Task: estimate the DD-PBE0 on HSE06 geometries result for a pair made of substitutional Mg on the Si site and substitutional B on the Si site (MgSi–BSi) in 4H-silicon carbide (P6_3mc) (4H polytype, charge -1, spin 1, on the quasi-cubic site of Si and the quasi-cubic site of Si, about C1 symmetry, nucleus: Si with 4 C at 1.87 to 1.91 Å, 1.89 Å from the atom with the most spin) (remark: the ground state is unsure; the isotropic part lacks core polarization).
Answer: ²⁹Si isotropic hyperfine coupling constant 13.7 MHz and ²⁹Si anisotropic HFCC A_aniso (A∥ = A_iso + 2A_aniso) -0.48 MHz

Q: What does hybrid DFT (HSE06) give for Si on Hf's site next to Si on Hf's site in HfSiO4 (I41/amd) (charge +1, spin 1/2, about C1 symmetry, nucleus: Si with 4 O at 1.61 to 1.70 Å, 1.7 Å from the atom with the most spin) (remark: the isotropic part lacks core polarization)?
A: The ²⁹Si isotropic hyperfine coupling constant is 32.9 MHz and the ²⁹Si anisotropic HFCC A_aniso (A∥ = A_iso + 2A_aniso) is -1.04 MHz.

Q: What does hybrid DFT (HSE06) give for a pair made of a substitutional S impurity and a substitutional Pt impurity (SSi–PtSi) in diamond cubic silicon (Fd-3m) (charge 0, spin 1, about C3v symmetry, nucleus: Si with 4 Si at 2.36 Å, 7.7 Å from the atom with the most spin, mean of 6 alike) (remark: the ground state is unsure; sensitive to the k-mesh; rough, as it's sensitive to the k-mesh; the isotropic part lacks core polarization)?
A: The ²⁹Si isotropic hyperfine coupling constant is -3.79 MHz and the ²⁹Si anisotropic HFCC A_aniso (A∥ = A_iso + 2A_aniso) is -0.80 MHz.

Task: estimate the hybrid DFT (HSE06) result for a pair made of substitutional Sn on the Si site and substitutional As on the Si site (SnSi–AsSi) in quartz (silica) (P3_221) (charge 0, spin 1/2, about C1 symmetry, nucleus: Si with 4 O at 1.60 to 1.63 Å, 3.18 Å from the atom with the most spin) (remark: this charge is never the stable one; the isotropic part lacks core polarization).
Answer: ²⁹Si isotropic hyperfine coupling constant -6.21 MHz and ²⁹Si anisotropic HFCC A_aniso (A∥ = A_iso + 2A_aniso) -2.20 MHz

Q: What does r2SCAN on HSE06 geometries give for substitutional Cr on the Si site (CrSi) in sinoite (disilicon dinitride oxide) (charge -2, spin 2, about C1 symmetry, nucleus: Si with 1 O at 1.65 Å and 3 N at 1.65 to 1.76 Å, 3.22 Å from the atom with the most spin) (remark: the isotropic part lacks core polarization)?
A: The ²⁹Si isotropic hyperfine coupling constant is -7.37 MHz and the ²⁹Si anisotropic HFCC A_aniso (A∥ = A_iso + 2A_aniso) is -0.53 MHz.

Q: What does r2SCAN on HSE06 geometries give for a pair made of a Si-site vacancy and substitutional Ga on the Si site (VSi–GaSi) in zinc-blende SiGe (F-43m) (an ordered alloy, charge 0, spin 1/2, about C1 symmetry, nucleus: Si with 4 Ge at 2.39 to 2.41 Å, 2.4 Å from the atom with the most spin) (remark: the isotropic part lacks core polarization)?
A: The ²⁹Si isotropic hyperfine coupling constant is -12.3 MHz and the ²⁹Si anisotropic HFCC A_aniso (A∥ = A_iso + 2A_aniso) is -4.32 MHz.

Task: estimate the PBEsol on HSE06 geometries result for a pair made of substitutional Si on the Zr site and substitutional La on the Zr site (SiZr–LaZr) in monoclinic zirconia (charge 0, spin 1/2, about C1 symmetry, nucleus: Si with 4 O at 1.63 to 1.69 Å, part of the defect, 3.07 Å from the atom with the most spin) (remark: a lower, rearranged state exists; the isotropic part lacks core polarization).
Answer: ²⁹Si isotropic hyperfine coupling constant 9.34 MHz and ²⁹Si anisotropic HFCC A_aniso (A∥ = A_iso + 2A_aniso) -0.46 MHz

Task: estimate the DD-PBE0 on HSE06 geometries result for Hg on Si's site in beta-Si3N4 (P63/m) (charge -1, spin 1/2, about Cs symmetry, nucleus: Si with 4 N at 1.69 to 1.73 Å, 1.69 Å from the atom with the most spin) (remark: the isotropic part lacks core polarization).
Answer: ²⁹Si isotropic hyperfine coupling constant 11.3 MHz and ²⁹Si anisotropic HFCC A_aniso (A∥ = A_iso + 2A_aniso) -2.27 MHz

Task: estimate the hybrid DFT (HSE06) result for a pair made of substitutional N on the O site and substitutional N on the O site (NO–NO) in zircon (ZrSiO4) (charge +1, spin 1/2, about C1 symmetry, nucleus: Si with 3 O at 1.62 Å and 1 N at 1.77 Å, 2.57 Å from the atom with the most spin) (remark: a lower, rearranged state exists; the isotropic part lacks core polarization).
Answer: ²⁹Si isotropic hyperfine coupling constant -64.7 MHz and ²⁹Si anisotropic HFCC A_aniso (A∥ = A_iso + 2A_aniso) -6.86 MHz

Q: What does r2SCAN on HSE06 geometries give for a pair made of substitutional Si on the Al site and substitutional Hf on the Al site (SiAl–HfAl) in α-alumina (R-3c) (charge -1, spin 1/2, about C3 symmetry, nucleus: Si with 3 O at 1.87 Å, part of the defect and with the most spin) (remark: this charge is never the stable one; the isotropic part lacks core polarization)?
A: The ²⁹Si isotropic hyperfine coupling constant is -912 MHz and the ²⁹Si anisotropic HFCC A_aniso (A∥ = A_iso + 2A_aniso) is -59.4 MHz.